Within rev-vdW-DF2, IrF$_{6}$ adsorbed on Si-terminated IrSi(011) (axes b < a < c) precovered with 19.1 Ir per nm² (A = 1.57 nm²) is found to have a shortest Ir(adsorbate)–Ir(surface) bond length of 2.75 angstrom, a shortest adsorbate-to-substrate F–Ir bond distance of 2.07 angstrom and a d$_{max}$(Ir-F) within the adsorbate of 2.17 angstrom.

An F atom (bonded to Hf of the surface; F-surface Hf 1.90 Å) of reacted NF3 (split into NO (with O from the slab, with no bond to the surface) and 3 × F (on Hf)) on surface-fluorinated monoclinic HfO$_{2}$(001) bearing 7.6 bridging fluorine atoms per square nanometer (adsorbed at an areal density of 0.95/nm²) was studied in r2SCAN ΔSCF on r2SCAN+rVV10 geometries (remark: not checked against measurements; one of several forms of this termination; the surface is metastable, as it has a lower form; other products may be lower), where its F 1s binding energy shift relative to F bonded to N in gas-phase NF$_{3}$ equals -5.07 eV, its initial-state contribution to the F 1s core-level shift relative to F bonded to N in gas-phase NF$_{3}$ equals -3.31 eV and its final-state contribution to the F 1s core-level shift relative to F bonded to N in gas-phase NF$_{3}$ equals -1.76 eV.

Within rev-vdW-DF2//r2SCAN+rVV10, the reaction Ga* + NH3(g) → Ga(NH3)* at the added Ga atom (originally bonded to 6 F) on GaF$_{3}$(01$\bar{1}$2) with an extra GaF$_{3}$ formula unit (cell area 2.01 nm²) (remark: not checked against measurements) is found to have a reaction energy of the ligand's uptake of -1.85 eV.

Rh substituting for Zn in wurtzite ZnO (charge +2, spin 1/2, about Cs symmetry, nucleus: O with 1 Rh at 1.89 Å and 3 Zn at 2.06 to 2.11 Å, 1.89 Å from the atom with the most spin) was studied in DD-PBE0 on HSE06 geometries, where its ¹⁷O A$_{iso}$ equals -7.86 MHz, its anisotropic ¹⁷O hyperfine coupling constant b (A∥ = a + 2b) equals -15.3 MHz, its ¹⁷O quadrupolar coupling constant C$_{Q}$ equals -8.20 MHz and its net spin within the atom's Voronoi cell equals 0.076 electrons.

The ligand transfer F* + SiBr4 → Br* + SiFBr3, which hands Br to a top Ga atom (originally bonded to 3 F and 2 O) on fluorinated beta-Ga$_{2}$O$_{3}$(010), 11.6 F/nm² (cell area 1.37 nm²) was studied in HSE06-D3(BJ)//r2SCAN+rVV10 (remark: r2SCAN+rVV10 missed its lab check on barriers; a more strongly bound state lies off this path; the saddle covers only part of the step; the surface is metastable, as it has a lower form), where its overall barrier including desorption (largest rise from any state to a later one) equals 0.71 eV.

An ordered monolayer of the phosphonic acid C12H27O3P (R-PO(OH)2 → RPO3H* + ½ H2, R = dodecyl) on (0001) face of bare titanium (1-molecule cell, 4.49 molecules/nm²) was studied in r2SCAN+rVV10 on rev-vdW-DF2 geometries (remark: not checked against measurements; r2SCAN+rVV10's magnetism here may be an artefact), where its Φ$_{bare}$ equals 4.62 eV.

Ta-site Nb in amorphous Cu$_{50}$Ta$_{50}$ (mean of the per-site values) was studied in RPBE on r2SCAN geometries (remark: not checked against measurements; a learned potential made the glass; only 2 sites gave a value; sites were chosen for an easy hop of the host's atom), where its solute–vacancy binding energy for an adjacent Ta vacancy (positive = attraction) equals 0.00 eV and its migration energy for exchange with a neighbouring Ta vacancy equals 0.34 eV.

Ru(CO)$_{5}$* → Ru(CO)$_{4}$* + CO* on Ru(0001) precovered with 5.0 O atoms/nm² (A = 1.59 nm²) was studied in harmonic transition-state theory on r2SCAN+rVV10//rev-vdW-DF2 (remark: the same calculation in rev-vdW-DF2 missed its lab check on clean surfaces' barriers; a ligand is bound by another atom than usual; an adsorbed state may be short-lived; may be too fast, as any rise to the separated fragments isn't counted), where its base-10 logarithm of the forward reaction rate constant in s⁻¹ at 200 °C equals 12.3, its base-10 logarithm of the forward reaction rate constant in s⁻¹ at 300 °C equals 12.4 and its base-10 logarithm of the forward reaction rate constant in s⁻¹ at 400 °C equals 12.4.

Within RPBE, Zr diffusion in the fcc Cu matrix, away from grain boundaries (remark: the same calculation in r2SCAN missed its lab check) is found to have a migration barrier of the Zr_Cu–V_Cu complex of 0.58 eV.

A Ge–F defect pair (Ge$_{Ga}$–F$_{i}$) in wurtzite GaN [P6$_{3}$mc, No. 186] (charge 0, Cs symmetry, atom: the defect's F, with 1 Ge, 2 Ga and 6 N as neighbours) was studied in r²SCAN (remark: further local modes may be missing), where its on-site force constant along the stiffest axis (all other atoms fixed) equals 17.2 eV/Å², its on-site force constant along the intermediate principal axis (all other atoms fixed) equals 16.1 eV/Å² and its smallest eigenvalue of the on-site force-constant matrix with all other atoms held fixed equals 12.4 eV/Å².

Within harmonic transition-state theory on r2SCAN+rVV10//rev-vdW-DF2, the reaction (CH3)2NNH2* → CH3N(CH2)NH2* + H* on Ir(111) precovered with 3.1 acac per nm² (1.61 nm² cell, acac: acetylacetonate) (remark: the same calculation in rev-vdW-DF2 missed its lab check on clean surfaces' barriers; the layer has a lower arrangement that the search missed; the layer rearranges into a higher form than its reference, and a lower one may exist; the search may have missed a lower arrangement of the layer; may be too fast, as any rise to the separated fragments isn't counted) is found to have a base-10 logarithm of the forward reaction rate constant in s⁻¹ at 200 °C of 3.1, a base-10 logarithm of the forward reaction rate constant in s⁻¹ at 300 °C of 4.3, a base-10 logarithm of the forward reaction rate constant in s⁻¹ at 400 °C of 5.2 and a log10 of the probability of reaction per impinging gas molecule at 300 °C, provided the layer does not block it of -7.7.

Within PBEsol on r2SCAN geometries, C on O's site (0.9 Å outside the electrode's outer plane; nearest its centre are C at 0.0 Å, Al at 1.9 Å and Mo at 2.0 Å) in a stack of metal-insulator-metal stack (amorphous Al$_{2}$O$_{3}$, Mo(110) electrodes, O excess of 6.2 atoms/nm²) (remark: atoms' shifts narrowly missed their lab check; one small model of the interface; the stack has a lower, rebuilt form; includes a wider rearrangement of the stack; atoms move off their sites) is found to have an initial-state O 1s core-level shift (CLS) in binding energy due to the defect for a single atom at 3.0 Å from its centre (higher in value of 2 inequivalent sites there) of 0.13 eV, a defect-induced chemical shift of the oxygen 1s binding energy (initial state, one atom, lower-valued of 2 environments at 3.2 Å from the defect centre) of -0.34 eV, an initial-state O 1s core-level shift (CLS) in binding energy due to the defect for a single atom at 3.2 Å from its centre (higher in value of 2 inequivalent sites there) of 0.20 eV, a defect-induced initial-state Mo 3d core-level shift for one atom 3.2 Å from the defect center of 0.00 eV, a defect-induced initial-state O 1s core-level shift for one atom 3.4 Å from the defect center of -0.09 eV and a defect-induced initial-state O 1s core-level shift for one atom 3.6 Å from the defect center of -0.11 eV.

A vacancy–H defect pair (V$_{Ga}$–H$_{i}$) in ZB GaAs (charge-state-specific ground-state geometry) was studied in HSE06, where its change in charged-state formation energy at E$_{F}$ = VBM, q = -1, hydrostatic ΔV/V = -1.5% equals -50 meV, its change in charged-state formation energy at E$_{F}$ = VBM, q = -1, hydrostatic ΔV/V = +1.5% equals 32 meV, its change in defect formation energy at -2% biaxial strain in the (001) plane, most favorable orientation, charge state -1, Fermi level at the VBM equals -260 meV, its change in defect formation energy at +2% biaxial strain in the (001) plane, most favorable orientation, charge state -1, Fermi level at the VBM equals -151 meV, its formation enthalpy change of the defect in charge state -1 with uniaxial loading along [110] to -1% strain, preferred orientation, Fermi energy at the valence-band edge equals -107 meV and its formation enthalpy change of the defect in charge state -1 with uniaxial loading along [110] to +1% strain, preferred orientation, Fermi energy at the valence-band edge equals -47 meV.

Within r²SCAN, an In atom (bonded to 5 O; 2.58 Å from the defect) at an O vacancy holding one H (charge -1; as H on metal; the missing O was bonded to 2 In and 1 Ga; nearest metals In at 1.8 Å, In at 1.8 Å, Ga at 2.1 Å, In at 3.1 Å and Ga at 3.2 Å) in amorphous mixed oxide of indium, gallium and zinc in the atomic proportions 4:2:3 (remark: not checked against measurements; a learned potential made the glass; it may ionize in a larger cell; metals trap two of the electrons, and in HSE06 such forms are almost never as stable as charge +1; without the cell's charged background, about 0.2 eV higher per unit of positive charge; with the core hole its sign may differ) is found to have an initial-state In 1s core-level binding energy shift relative to the In average in the defect-free film of 0.20 eV and an initial-state ΔBE(In 1s) vs. the same atom without the defect of 0.13 eV.

Within DD-r2SCAN, Ir on Zr's site in monoclinic ZrO2 [P21/c] (net spin 1 μB at charge -2 and 0 μB at charge -3) (remark: one charge is never the lowest (negative U); such values missed their lab check) is found to have a vertical luminescence energy for conduction-band electron capture, initial defect charge -2 of 0.64 eV and a vertical absorption energy for exciting an electron from the defect at charge -3 to the conduction band of 2.50 eV.

Within rev-vdW-DF2, the elementary step *SiH$_{3}$Br → *SiH$_{3}$ + *Br on tetragonal-phase MoSi$_{2}$(110) with mixed Mo/Si termination (remark: it probably has a faster way to split) is found to have a silicon-bromine distance in the activated complex (bond being broken) of 2.99 angstrom, an absolute value of the transition-state imaginary frequency, frozen slab of 47 cm^-1, a net atomic Bader charges summed over the adsorbate in the transition state of -0.58 e and a zero-point energy contribution to the forward activation barrier of -0.01 eV.

Ni(tmeda)Cl$_{2}$* + AlH(CH$_{3}$)$_{2}$* -> Ni(tmeda)Cl* + AlH(CH$_{3}$)$_{2}$Cl* on the Al-terminated (100) surface of NiAl (tmeda: tetramethylethylenediamine) was studied in harmonic transition-state theory on r2SCAN+rVV10//rev-vdW-DF2 (remark: the same calculation in rev-vdW-DF2 missed its lab check on barriers; the barrier may be far too high, as the path may not begin at the reactant's lowest pose; only an estimate, as no saddle converged), where its base-10 logarithm of the per-site forward rate constant in s⁻¹ at 200 °C and unit coverages equals 8.4, its base-10 logarithm of the per-site forward rate constant in s⁻¹ at 300 °C and unit coverages equals 9.1 and its base-10 logarithm of the per-site forward rate constant in s⁻¹ at 400 °C and unit coverages equals 9.5.

Within r2SCAN+rVV10, single Zr atom on S-deficient freestanding monolayer 1T-HfS$_{2}$, one S atom removed from the top surface (TS for passing through the sheet) (remark: the spin state depends on the k-mesh) is found to have a site-projected moment of Zr (Hirshfeld scheme) of 0.00 Bohr magnetons and a net magnetic moment (spin) of 0.0 Bohr magnetons.

Within HISS, interstitial H in amorphous In2O3 (in cells of 150 atoms) (model 6 (150 atoms/cell)) (remark: a learned potential made the glass; not checked against measurements) is found to have an E$_{CBM}$ − ε(+1/-1) for the lowest-energy site at each q (hydride only at q = -1) of -0.97 eV and a (+1/-1) charge transition level below the conduction band minimum, between the most stable site of each charge state of -0.72 eV.

A Ga atom (bonded to 6 O; 2.41 Å from the defect) at two interstitial H from a split H2 (charge 0; as one H on metal and a hydroxyl; the metals nearest to either H are In at 1.9 Å, In at 2.4 Å, Ga at 2.4 Å, In at 2.5 Å and In at 2.9 Å) in amorphous In-Ga oxide (In:Ga = 3:1) was studied in LAK on r2SCAN geometries (remark: such values missed their lab check; a learned potential made the glass; the sign means little, as η is near 1), where its nuclear quadrupole coupling constant C_Q of ⁷¹Ga equals 12.2 MHz.

A B atom (bonded to 3 I, and to O of the surface) of intact adsorbed BI3 on α-cristobalite SiO$_{2}$ (101) with silanol number α$_{OH}$ = 4.9 nm⁻² (single silanols) (adsorbed at an areal density of 0.61/nm²) was studied in r2SCAN+rVV10, where its shortest B-I bond distance equals 2.22 angstrom, its length of the longest boron–iodine bond equals 2.27 angstrom, its d(B–O_surf) equals 1.52 angstrom and its vertical distance above the highest heavy atom of the adsorbate-free surface equals 1.4 angstrom.

Within a mean-field microkinetic model on r2SCAN+rVV10//rev-vdW-DF2 (worse than guessing on published processes), thermal ALD of Mo2N on Mo/N-terminated β-Mo2N(001) from Mo(N(CH3)2)4, then (CH3)3CNH2 (doses: 10 Pa for 2 s then 100 Pa for 10 s, with 5 s purges) (remark: this model missed its lab check; the model lacks some of a nitride's states, so a lack of growth may be false; the model has no sink for the precursor's carbon, so any that stays limits growth; saturation is unsure, as dense layers rebuild the surface; no growth of Mo2N, with solid C favoured; that may be false, as this functional puts deposition too far uphill) is found to have a net Mo loading per cycle at T = 100 °C of 0.00 atoms/nm², a net N loading per cycle at T = 100 °C of 0.00 atoms/nm², a net Mo loading per cycle at T = 200 °C of 0.00 atoms/nm², a net N loading per cycle at T = 200 °C of 0.00 atoms/nm², a net Mo loading per cycle at T = 300 °C of 0.00 atoms/nm² and a net N loading per cycle at T = 300 °C of 0.00 atoms/nm².

Within LAK on r2SCAN geometries, an In atom (with a share of the trapped electrons; neighbours O at 2.16, 2.19, 2.22 and 2.28 Å; nearest metal In at 2.95 Å; 2.94 Å from the defect) at interstitial H (charge -1; as a hydroxyl; nearest metals In at 2.4 Å, In at 2.5 Å, In at 2.7 Å, In at 2.9 Å and Ga at 3.2 Å) in amorphous mixed oxide of indium, gallium and zinc in the atomic proportions 10:1:1 (remark: such values missed their lab check, which had only other elements; a learned potential made the glass; it may ionize in a larger cell; metals trap two of the electrons, and in HSE06 such forms are almost never as stable as charge +1; includes a lasting rearrangement of the glass; the sign means little, as η is near 1) is found to have a ¹¹⁵In quadrupolar coupling constant C_Q of -100 MHz and an asymmetry η$_{Q}$ of the quadrupole coupling tensor of 0.99.

the reaction WOCl4* → WOCl3* + Cl* on Si-terminated tetragonal WSi2(112) precovered with 18.5 W per nm² (1.24 nm² cell) was studied in harmonic transition-state theory on rev-vdW-DF2 (remark: this method missed its lab check on clean surfaces' barriers; the layer is metastable; may be too fast, as any rise to the separated fragments isn't counted; further bonds break past the saddle), where its log10 γ at 300 °C, γ = reaction probability per gas-surface collision equals 0.0.

A Zn atom (neighbours O at 1.94, 2.01 and 2.10 Å; H at 1.58 Å; nearest metal Zn at 2.73 Å; 1.58 Å from the defect) at interstitial H (charge -1; as H on metal; nearest metals Zn at 1.6 Å, In at 2.6 Å, Zn at 2.7 Å, Ga at 3.1 Å and Zn at 3.1 Å) in amorphous mixed oxide of indium, gallium and zinc in the atomic proportions 5:1:6 was studied in HSE06 on r2SCAN geometries (remark: such values missed their lab check; a learned potential made the glass; usually not the lowest form at this charge; includes a lasting rearrangement of the glass), where its ⁶⁷Zn quadrupole coupling constant (C_Q) equals -24.9 MHz and its asymmetry η$_{Q}$ of the quadrupole coupling tensor equals 0.75.

A Ti–H defect pair (Ti$_{Mg}$–H$_{i}$) in MgO [Fm$\bar{3}$m, No. 225] (charge 0, spin 1/2, about Cs symmetry, nucleus: Ti with 1 H at 1.62 Å and 6 O at 2.15 to 2.18 Å, part of the defect and with the most spin) was studied in r2SCAN on HSE06 geometries (remark: transition-metal guests' couplings missed their lab check; the orbital term is left out, and may be large; in a test radical the isotropic part was over 25% off the all-electron value), where its dipolar hyperfine constant T for ⁴⁷Ti (A∥ = a$_{iso}$ + 2T) equals 15.1 MHz.

Within optB88-vdW//rev-vdW-DF2, cyclo[CH$_{2}$CH$_{2}$CH$_{2}$CH$_{2}$CH$_{2}$]* → cyclo[CH$_{2}$CH$_{2}$CH$_{2}$CH$_{2}$CH]* + H* on the Al-terminated (10$\bar{1}$1) surface of Ni$_{2}$Al$_{3}$ (remark: the same calculation in rev-vdW-DF2 missed its lab check) is found to have an activation barrier relative to the adsorbed reactant of 1.02 eV and an E$_{TS}$ relative to the gas-phase reactant of 0.52 eV.

A C–Cu defect pair (C$_{O}$–Cu$_{i}$) in sapphire (Al$_{2}$O$_{3}$) (charge +1, spin 1, about C1 symmetry, nucleus: Al with 5 O at 1.83 to 2.03 Å and 1 C at 2.11 Å, 2.11 Å from the atom with the most spin) was studied in HSE06 (remark: the isotropic part lacks core polarization), where its ²⁷Al principal hyperfine constant A$_{ii}$ (smallest in magnitude) equals 36.9 MHz, its principal ²⁷Al hyperfine coupling of second-largest magnitude equals 37.3 MHz and its principal ²⁷Al hyperfine coupling of largest magnitude equals 54.0 MHz.

Within PBE0-D3(BJ) on r2SCAN+rVV10 geometries, the reaction Ti-O + H2S → Ti-SH + H-O of one molecule with one Ti-O bond in non-crystalline TiO$_{2}$ (single reaction site chosen for low E$_{TS}$ and low E$_{product}$, 2.08 Å bond, first shell of attacked Ti: 5 O, of leaving O: 2 Ti, θ(Ti–O–Ti) = 143°) (remark: not checked against measurements; a learned potential made the glass; other bonds change too; the search is unsure in glasses with a metal; includes a lasting rearrangement of the glass) is found to have a relative energy ΔE of the reactant complex (free gas + empty glass = 0) of 0.17 eV.

A vacancy–H defect pair (V$_{Se}$–H$_{i}$) in 2H-WSe$_{2}$ [P6$_{3}$/mmc, No. 194] (2H polytype, at the measured lattice, charge 0, Cs symmetry, local vibrational mode: the 2nd highest of 3, an asymmetric W-H-W stretch) was studied in r²SCAN, where its harmonic wavenumber equals 1169 cm^-1 and its harmonic frequency with the defect's H replaced by D equals 829 cm^-1.

gaseous InCl2(OH) (name: dichloro(hydroxo)indium) was studied in binary-encounter-Bethe (BEB) theory on G0W0 levels//ωB97X-D3(BJ) (remark: not checked against measurements), where its total EI cross section (100 eV) equals 12.2 Å², its total EI cross section (200 eV) equals 9.98 Å², its total EI cross section (500 eV) equals 6.07 Å² and its total EI cross section (1000 eV) equals 3.74 Å².

An Ag–vacancy defect pair (Ag$_{Zn}$–V$_{Zn}$) in zinc-blende ZnS [F$\bar{4}$3m, No. 216] (charge-state-specific ground-state geometry) was studied in HSE06 (remark: the pair may not be bound; not checked against measurements), where its (2-/3-) CTL above the VBM equals 1.89 eV.